First-principles data

- Co on the Ni site at the Σ3 (111)[1-10] symmetric tilt grain boundary of CsCl-type NiAl, 3.52 solute atoms/nm²: LDA + Landauer transport (remark: the same calculation in r2SCAN missed its lab check on pure metals' clean boundaries; what a magnetic solute adds depends strongly on the functional; the functionals differ on the solute's moment; may not be converged; its magnetic state is unsure) additional specific resistance due to the solute 0.101 fΩ m², areal resistance 0.779 fΩ m², mean probability of electron backscattering at the interface 45.8 %, Landauer G/A 0.5880 ×10¹⁵ S/m²
- C-type Y2O3, nickel diffusing interstitially, path: the lowest for long-range travel, charge 0: r²SCAN (remark: a rival form or path lies close; it may have changed its form; not checked against measurements) Em at -2% biaxial (001) in-plane strain, most favourable orientation 1.250 eV, Em at +2% biaxial (001) in-plane strain, most favourable orientation 1.309 eV
- oxygen-transfer redox reaction RuH2(PF3)3(g) + N2O(g) → RuH2(O)(PF3)3(g) + N2(g): ωB97X-D3(BJ) (remark: a species has a lower, rearranged form; a species is a high-lying triplet, not what would really form) new Ru–O bond length in the first product 1.85 Å, BO_Mayer(Ru–O) of the new bond in product 1 1.34, first product's Hirshfeld charge on ruthenium 0.11 e
- Ni2Al3 (P-3m1, #164), I(i) defect, other low-energy I position, neighbour shell 6 Al/4 Ni, with host Al/Ni displaced from ideal sites, 0.71 Å from the nearest ideal Al site: r²SCAN ħω_min of the three I normal modes (frozen host) 9 meV, I LVM energy (middle of 3 modes, fixed host) 14 meV, highest I vibrational frequency ħω in the rigid-lattice approximation 20 meV
- beta-Ga2O3 (C2/m, #12), Ca(Ga)–Vac(O) center, charge 0, spin 1/2, on the O site with 3 Ga at a mean 1.91 Å and the Ga site with 6 O at a mean 2.00 Å, about C1 symmetry, nucleus: Ga with 3 O at 1.83 to 1.86 Å, with the most spin: HSE (remark: this charge is never the stable one) e²qQ/h for ⁶⁹Ga 22.8 MHz, asymmetry of the EFG tensor 0.26, net unpaired spin inside the atomic Voronoi polyhedron 0.476 electrons, local s-channel spin population (PAW-sphere projection) 0.118 electrons, local p-channel spin population (PAW-sphere projection) 0.126 electrons, atomic d spin population ρd (PAW sphere) 0.010 electrons
- GaN (P63mc, #186), Zn replacing Ga at a screw-type threading dislocation with a c-type Burgers vector, b = [0001], u = [0001], lowest-energy core of those found, linear defect density 1/(10.4 Å): r²SCAN shortest interatomic distance to Zn at the core in charge state +1 1.87 Å, q_Löwdin(Zn) at the dislocation core, defect charge q = +1 1.46 e, distance r from the core center, most stable site, charge state +1 1.1 Å, Voronoi excess volume, before segregation, of its most favourable core site at charge +1 9.0 %
- amorphous ternary oxide containing indium and zinc in a mole ratio of 2 to 1, Zn atom (bonded to 4 O at 1.89 to 2.12 Å), pristine structure from quench run 6: HSE06 on r²SCAN geometries (remark: such values missed their lab check; a learned potential made the glass) ⁶⁷Zn C_Q -31.6 MHz
- breakup of surface-bound HCOOH into adsorbed HCO and OH fragments on the (111) face of rhodium already carrying 3.0 CH2CHCH2 per square nanometer, slab cell with a surface area of 1.01 nm²: harmonic transition-state theory on r²SCAN+rVV10//rev-vdW-DF2 (remark: the same calculation in rev-vdW-DF2 missed its lab check on clean surfaces' barriers; the slab's lower magnetic state isn't used) base-10 logarithm of the forward reaction rate constant in s⁻¹ at 200 °C 9.7, base-10 logarithm of the forward reaction rate constant in s⁻¹ at 300 °C 10.2, base-10 logarithm of the forward reaction rate constant in s⁻¹ at 400 °C 10.4